First-principles data

Mo4CrAlN2 (space group P-6m2, hexagonal) by MACE-MPA-0 (machine-learned potential) (remark: doubtful: it relaxed to a cell whose proportions differ from the given one's by over 8%; without LO-TO splitting) => highest zone-center phonon 429 cm-1
GaBP2 (space group R3m, rhombohedral) by vdW-DF3-opt2 => bulk modulus 108 GPa
FePd2Au (space group P4/mmm, tetragonal), spins parallel by BEEF-vdW => magnetic moment 0.9 μB/atom
In2SnCl4 (space group C2/m, monoclinic) by GGA-PBEsol => density 3.523 g/cm³, mean distance to the nearest neighbour 2.863 Å, lattice constant a 15.69 Å, lattice constant b 4.083 Å, lattice constant c 8.421 Å, β of the conventional cell 121.1 °
La2Ni3ZnSb4 (space group P-4m2, tetragonal) by PBEsol+DMFT => largest lasting moment of a d shell in the paramagnet 0.046 μB, largest instantaneous moment of a d shell 0.934 μB, mass enhancement of the quasiparticles 1.131
AgAu2PSe4 (space group I-42m) by vdW-DF3-opt1 => formation energy 0.1 eV/atom
Sr2HgAsSb (space group Cmc2_1, orthorhombic), +1% biaxial strain in the (001) plane, other dimensions held by PET-OMAD-S (machine-learned potential) => energy relative to the unstrained cell 1.880 meV/atom, mean in-plane stress, positive in tension 0.982 GPa
CdPb4Se2Te3 (space group C2/m, monoclinic), at 1.5 GPa by GGA-PBEsol (remark: doubtful: the gap is so narrow that the bands may be crossed or inverted) => computed band gap 0.1 eV